## SbAt3 [R-3]
r2SCAN+D3(BJ) results
lowest optical phonon at the zone centre (negative if imaginary): 28.15 cm⁻¹

## Sr₂GaSbP [P2₁/m], (100) surface, slab thickness = 13.9 Å
r²SCAN results
surface energy: 0.35 J/m2

## Y₂InN [Cmcm], (001) surface, slab thickness = 7.2 Å
HSE06 results
theoretical band gap: 0.00 eV

## Cs₂SnBrI₃ [Immm], (100) surface, slab thickness = 8.6 Å
rMS-RPBEl results
electron affinity: 2.97 eV

## La₂Sb [P4/nmm], (101) surface, slab thickness = 8.2 Å
HSE03 results
work function: 2.33 eV

## Sr₂MgAg₄Ga₃ [P4̄m2], neutral magnesium antisite on the gallium site (Mg_Ga) (5-fold site), simulation box of 30 atoms
r²SCAN results
mean outward shift of the defect site's first shell of neighbours: 0.153 Å
largest shift of a host atom: 0.266 Å

## In₆As₅P [P31m]
r²SCAN results
bulk modulus: 59 GPa

## Pd₂InGa [P4/mmm], (110) surface, slab thickness = 10.9 Å
HSE06 results
remark: doubtful: it includes the strain energy of another functional's geometry
surface energy: 0.90 J/m2

## Ti₃Ru₃Ni₂Al₂ [Amm2]
r²SCAN results
density of states within about 0.2 eV of the Fermi level: 0.590 states/eV per atom

## Ca₂PtPdSn₄ [Amm2]
vdW-DF3-opt1 results
density of states within about 0.4 eV of the Fermi level: 0.357 states/eV per atom

## WTi₃O₈ [Immm], (001) surface, slab thickness = 10.0 Å
HSE06 results
theoretical band gap: 0.00 eV

## VMoSn₃Te₁₀ [Cm]
r²SCAN results
remark: doubtful: the cell and its end members may not have kept one structure
energy of mixing from V2Sn3Te10 and Mo2Sn3Te10 in the C2/m structure: -11.03 meV/atom

## Pb₄Se₃Te [C2/m], neutral missing selenium atom (v_Se) (site 2 of 3), 32 atoms per supercell, pure elements as reference
r2SCAN+rVV10 results
defect formation energy: 2.67 eV

## YInSe₃ [R3m]
HSE06+D3(BJ) results
theoretical band gap: 1.53 eV

## chalcopyrite-type ZnGeP₂, silver substituting for zinc (Ag_Zn), on 1 of 10 sublattice sites
WC results
remark: doubtful: it includes the strain energy of another functional's geometry
substitution energy: 1.46 eV

## Ti₂TaSb [P4₂/mmc], hafnium substituting for tantalum (Hf_Ta), on 1 of 8 sublattice sites
MS-PBEl results
density of states within about 0.4 eV of the Fermi level: 1.248 states/eV per atom

## Cs4In2S5 [P-1], Ba substituting for Cs (3-fold site), 1 in 16
HSE06 results
substitution energy: 0.04 eV

## D022 NbAl₃, silver substituting for aluminum (Ag_Al) (site 1 of 2), on 1 of 27 sublattice sites
r²SCAN results
substitution energy: 1.67 eV

## stannite Cu₂CdSnS₄ [I4̄2m], manganese substituting for tin (Mn_Sn), on 1 of 4 sublattice sites
HSE12s results
theoretical widest gap near the Fermi level: 1.044 eV
theoretical gap between filled and empty levels: 0.000 eV
net spin moment of the cell: 3 μB
largest spin moment on one atom: 4.256 μB
experiment: undoped Cu2CdSnS4 (tetragonal, I-42m): band gap = 1.39 eV

## NbNi₂Te₂Se [P2₁/m]
PBEsol+DMFT results
largest lasting moment of a d shell in the paramagnet: 0.117 μB
largest instantaneous moment of a d shell: 1.738 μB
mass enhancement of the quasiparticles: 1.299

## Cd4ZnO5 [R3m], (11-20) surface, 5.2 Å film
HSE06 results
electron affinity: 4.25 eV

## Ba3As [R-3m], (11-20) surface, 4.6 Å film
GGA-PBEsol results
density of states within about 0.2 eV of the Fermi level: 1.816 states/eV per atom

## HgGa2S2Se2 [P1], neutral Ga vacancy (site 1 of 2), 35-atom cell
HSE06 results
theoretical widest gap near the Fermi level: 0.890 eV
theoretical gap between filled and empty levels: 0.890 eV
net spin moment of the cell: 1 μB
largest spin moment on one atom: 0.439 μB

## TiSn₃S₅Se₃ [Pm], zirconium substituting for titanium (Zr_Ti), on 1 of 4 sublattice sites
HSE06+D3(BJ) results
theoretical widest gap near the Fermi level: 0.387 eV
theoretical gap between filled and empty levels: 0.387 eV

## HfZrC [P3m1], (112̄0) surface, slab thickness = 6.5 Å
r²SCAN results
surface energy: 2.45 J/m2

## Zn3N2 [Ia-3], Fe substituting for Zn, 1 in 24
r²SCAN results
net spin moment of the cell: 4.074 μB
largest spin moment on one atom: 3.222 μB

## MgZn₃STe₃ [Amm2]
PET-MAD-S 1.6 (machine-learned potential) results
energy of formation: -0.73 eV/atom

## chalcopyrite AgAlSe₂, antimony substituting for selenium (Sb_Se), on 1 of 16 sublattice sites
r²SCAN results
net spin moment of the cell: 1 μB
largest spin moment on one atom: 0.263 μB

## CdAs₂ [I4₁22], bismuth substituting for arsenic (Bi_As), on 1 of 16 sublattice sites
r2SCANh results
theoretical widest gap near the Fermi level: 0.941 eV
theoretical gap between filled and empty levels: 0.941 eV
experiment: undoped CdAs2 (I4122): band gap = 1.0 eV (approximate value, crystalline)

## Pb₄S₂SeTe [P1̄], neutral missing selenium atom (v_Se), 32 atoms per supercell, pure elements as reference
r2SCAN-L results
remark: doubtful: it includes the strain energy of another functional's geometry
defect formation energy: 2.46 eV

## RuCo4Si5 [P4/mmm], (101) surface, 11.1 Å film
HSE06 results
density of states within about 0.2 eV of the Fermi level: 0.230 states/eV per atom
spin polarisation near the Fermi level: -3.58 %
largest spin moment on one atom: 1.243 μB

## CdHgS₂ [P3m1], (112̄0) surface, slab thickness = 6.2 Å
r²SCAN results
ionization energy: 6.11 eV